Simulation summary

Ru(0001): N2H4* → 2 NH2* by harmonic transition-state theory on r²SCAN+rVV10//rev-vdW-DF2 (remark: the same calculation in rev-vdW-DF2 missed its lab check on barriers) => base-10 logarithm of the forward reaction rate constant in s⁻¹ at 200 °C 9.5, base-10 logarithm of the forward reaction rate constant in s⁻¹ at 300 °C 10.2, base-10 logarithm of the forward reaction rate constant in s⁻¹ at 400 °C 10.6, log10 of the reverse rate constant in s⁻¹ at 300 °C, per site at unit coverages -6.0, log₁₀ of the surface reaction probability per collision from the gas phase at 300 °C 0.0
BH3* + Cl* → BH2* + HCl* on Rh(111) predosed to 4.0 Cl per nm², cell cross-section 1.01 nm^2 by harmonic transition-state theory on optB88-vdW//rev-vdW-DF2 (remark: the same calculation in rev-vdW-DF2 missed its lab check on clean surfaces' barriers; only an estimate, as no saddle converged) => log₁₀(k_1/s⁻¹), forward step, per site with θ = 1 for each adsorbed reactant, T = 200 °C 3.7, log₁₀(k_1/s⁻¹), forward step, per site with θ = 1 for each adsorbed reactant, T = 300 °C 5.4, log₁₀(k_1/s⁻¹), forward step, per site with θ = 1 for each adsorbed reactant, T = 400 °C 6.7